Calculated properties

crystal, space group, measured, theory, result
Au4BiSb, F-43m, -, r²SCAN, "colour parameter L* 78; CIELAB a* (+ red, − green) -2; b* -5; CIELAB chroma C* 5"
RhInSn2, "Cmcm, orthorhombic", -, r²SCAN, intraband plasma frequency 3.68 eV; square root of the mean-square Fermi velocity 5.52 ×10⁵ m/s; resistivity–mean free path product (ρλ) 22.6 ×10⁻¹⁶ Ω m²; plasma frequency along the direction where it is lowest 3.34 eV; maximum plasma energy ħω_p 4.14 eV; electrical resistivity times electron mean free path (ρ·λ) for transport along the best axis 19.7 ×10⁻¹⁶ Ω m²
YWMnSi2, "I-4m2, tetragonal", -, r²SCAN, average interband ε₂ between 800 and 2500 nm 27
Y3CoGa5, "P-62m, hexagonal", -, r²SCAN, shortest Co–Ga bond length 2.63 Å; minimum Ga–Ga interatomic distance 2.71 Å; shortest Y–Co bond length 2.75 Å
Mg4Pd2Ga3, C2/m, -, r²SCAN, bulk modulus 74 GPa
Ni3Bi2S2, "C2/m, monoclinic", -, r²SCAN, free-carrier plasma energy without interband screening 3.77 eV; lowest of the three principal unscreened plasma energies 3.14 eV; lowest plasmon frequency 19.34 eV; localised surface plasmon Q factor (−ε_1/ε_2) for 633 nm light 0.04; solar absorptance at zero transmittance 45 %; luminous transmittance of a 10 nm thick film 26 %
K2CaCu2Br6, C2/m, -, r2SCAN+rVV10, E(VB) − E(VB−1) 0.06 eV
Zr2Ni3Si4, "Cmce, orthorhombic", -, r²SCAN, "colour parameter L* 74; CIELAB a* (+ red, − green) 2; b* 1; CIELAB chroma C* 2"
gallium sesquitelluride, "Cm, monoclinic", "Ga2Te3 (defect zincblende, F-43m): band gap 1.35 eV", HSE, calculated electronic band gap 0.0 eV
C13H11FeNO, "P-1, triclinic", -, r2SCAN+rVV10 shifted to the HSE06 gap, "refractive index at 589 nm in a direction 35° from the a axis 1.77; refractive index (589 nm, 45° from c) 1.82; principal refractive index at 589 nm (28° from b) 1.92"
Rb3Cd2Cl7, I4/mmm, -, r2SCAN + SOC, electronic band gap at the r2SCAN+SOC level 3.24 eV
ordered Hf0.5Ti0.5Cl3, "P-31c, trigonal", -, HSE, calculated direct band gap 2.04 eV; calculated fundamental gap including spin–orbit effects 1.98 eV
La2Ag3In4Ga, "P-4m2, tetragonal", -, r²SCAN, principal EFG component V_zz at the La site 5.77 ×10²¹ V/m²; La-site field-gradient asymmetry parameter 0.73; absolute value of the nuclear quadrupole coupling constant of lanthanum 28.7 MHz; highest ν_NQR(La) 5.81 MHz; principal EFG component V_zz at the Ga site -4.44 ×10²¹ V/m²; Ga-site field-gradient asymmetry parameter 0.00
Pd2NbGa, P4/mmm, -, r²SCAN, single-crystal elastic constant C11 273 GPa; single-crystal elastic constant C12 124 GPa; single-crystal elastic constant C13 166 GPa; single-crystal elastic constant C33 238 GPa; single-crystal elastic constant C44 101 GPa; single-crystal elastic constant C66 52.5 GPa
Ta2VB6, "P6/mmm, hexagonal", -, r²SCAN, bulk modulus 276 GPa
YW2MoO8, "P2/c, monoclinic", -, r2SCAN+U, E_form -2.5 eV atom⁻¹
CuZnSb, F-43m, -, r²SCAN, avg. Bader vol. (Cu) 14.2 Å^3; avg. Bader vol. (Zn) 14.9 Å^3; avg. Bader vol. (Sb) 26.3 Å^3
Ti5Ga2Si2, "Cmce, orthorhombic", -, r²SCAN, absorptive part of the interband relative permittivity at 3 eV 14; absorptive part of the interband relative permittivity at 5 eV 9.2
C16H14O5, "P-1, triclinic", -, r2SCAN+rVV10, shortest H–O bond length 0.99 Å; shortest C–H bond length 1.08 Å; shortest C–O bond length 1.23 Å; minimum C–C interatomic distance 1.35 Å
InGa4Te7, "Pmn2_1, orthorhombic", -, r2SCAN+rVV10, Te 5s orbital occupancy per atom 1.7; DOS-weighted average of E − E_VBM over occupied Te 5s states -10.93 eV; Te 5p orbital occupancy per atom 4.2; DOS-weighted average of E − E_VBM over occupied Te 5p states -2.47 eV
ScNi4Sn, "F-43m, cubic", -, r²SCAN, absorptive part of the interband relative permittivity at 3 eV 17; absorptive part of the interband relative permittivity at 5 eV 9.0
MgPtF6, "C2/m, monoclinic", -, r2SCAN+rVV10, single-crystal elastic constant C11 160 GPa; single-crystal elastic constant C12 9.5 GPa; single-crystal elastic constant C13 92.3 GPa; single-crystal elastic constant C22 46.2 GPa; single-crystal elastic constant C23 12.9 GPa; single-crystal elastic constant C33 142 GPa
LuRuB2, "Pnma, orthorhombic", -, r²SCAN, Lu 5d orbital occupancy per atom 2.1; centre of gravity of the occupied Lu 5d states with respect to the Fermi energy -3.10 eV; Lu 4f orbital occupancy per atom 14; centre of gravity of the occupied Lu 4f states with respect to the Fermi energy -4.12 eV; Ru 4d orbital occupancy per atom 7.1; centre of gravity of the occupied Ru 4d states with respect to the Fermi energy -2.98 eV
CaCu2GeSe4, "I-42m, tetragonal", -, r²SCAN, CBM effective mass 0.20 mₑ
Rb2NiPt2Se4, "Fmmm, orthorhombic", -, r2SCAN+rVV10, mean atomic volume 26 Å³/atom
SrNi2As2, "P4/nmm, tetragonal", -, r²SCAN, intraband plasma frequency 3.79 eV; square root of the mean-square Fermi velocity 3.77 ×10⁵ m/s; resistivity–mean free path product (ρλ) 14.7 ×10⁻¹⁶ Ω m²; plasma frequency along the direction where it is lowest 2.43 eV; maximum plasma energy ħω_p 4.31 eV; electrical resistivity times electron mean free path (ρ·λ) for transport along the best axis 11.4 ×10⁻¹⁶ Ω m²
Zr3Co2CuAl3, P-62m, -, r²SCAN, intraband plasma frequency 2.32 eV; square root of the mean-square Fermi velocity 3.86 ×10⁵ m/s; resistivity–mean free path product (ρλ) 37.4 ×10⁻¹⁶ Ω m²; plasma frequency along the direction where it is lowest 1.10 eV; maximum plasma energy ħω_p 3.70 eV; electrical resistivity times electron mean free path (ρ·λ) for transport along the best axis 15.7 ×10⁻¹⁶ Ω m²
Sr9In4, "I4/m, tetragonal", -, r²SCAN, avg. Bader vol. (Sr) 26.8 Å^3; avg. Bader vol. (In) 68.2 Å^3
ScIr6Al5, "Immm, orthorhombic", -, r²SCAN, Sc 3d orbital occupancy per atom 2.0; centre of gravity of the occupied Sc 3d states with respect to the Fermi energy -4.02 eV; Ir 5d orbital occupancy per atom 8.2; centre of gravity of the occupied Ir 5d states with respect to the Fermi energy -4.01 eV; Al 3p orbital occupancy per atom 2.2; centre of gravity of the occupied Al 3p states with respect to the Fermi energy -5.38 eV
Hf4InSn, "Cmmm, orthorhombic", -, r²SCAN, "colour parameter L* 79; CIELAB a* (+ red, − green) 2; b* 5; CIELAB chroma C* 6"
Na2Ti(OH)6, "R-3, rhombohedral", -, r2SCAN+rVV10, absolute value of the nuclear quadrupole coupling constant of titanium 1.31 MHz; highest ν_NQR(Ti) 0.282 MHz; principal EFG component V_zz at the O site 11.8 ×10²¹ V/m²; O-site field-gradient asymmetry parameter 0.25; absolute value of the nuclear quadrupole coupling constant of oxygen 7.30 MHz; highest ν_NQR(O) 2.16 MHz
Ti8Ga4CN3, "P-3m1, trigonal", -, r²SCAN, intraband plasma frequency 3.00 eV; square root of the mean-square Fermi velocity 3.26 ×10⁵ m/s; resistivity–mean free path product (ρλ) 20.6 ×10⁻¹⁶ Ω m²; plasma frequency along the direction where it is lowest 2.46 eV; maximum plasma energy ħω_p 3.24 eV; electrical resistivity times electron mean free path (ρ·λ) for transport along the best axis 17.6 ×10⁻¹⁶ Ω m²